Simulation summary

InGaZnO4 (amorphous, quench rate = 270 K/ps), O atom (bonded to 1 In, 1 Ga and 1 Zn at 1.84 to 2.13 Å) (the higher in coupling of 2 such), pristine, quenched model 5 by LAK on r²SCAN geometries (remark: such values missed their lab check; a learned potential made the glass) => quadrupole coupling C_Q of ¹⁷O 5.18 MHz